Computed values

We ran r2SCAN, from the Fermi surface on ThMn2SiC (Cmcm) and found that its mean plasma frequency is 0.73 eV.
When RaHf4S8 (R3m, rhombohedral) is calculated with r2SCAN, from the Fermi surface, the mean plasma frequency is 2.89 eV.